Within DFT-r2SCAN, Ti5AlSn3 (P6_3/mcm, no. 193) is found to have a K0 of 112 GPa.
Ac2MoO6 (I4_1/acd, no. 142) was studied in DFT-r2SCAN, where its K0 equals 94 GPa.
Fe4Ni5Al10 (I4/m, no. 87) was studied in DFT-r2SCAN, where its K0 equals 141 GPa.
Ba7Ta8O24 (I4/mmm) was studied in DFT-r2SCAN, where its K0 equals 200 GPa.
Within DFT-r2SCAN, Ni18Ge7Si2 (P-6m2, no. 187) is found to have a K0 of 175 GPa.
Within DFT-r2SCAN, Ni9Al8Si8 (F-43m, no. 216) is found to have a K0 of 160 GPa.
MgAs2O6 (P-31m, no. 162) was studied in DFT-PBEsol, where its K0 equals 141 GPa.
Within r2SCAN+rVV10, Li3Sb4O12 (P-1, no. 2) is found to have a K0 of 90 GPa.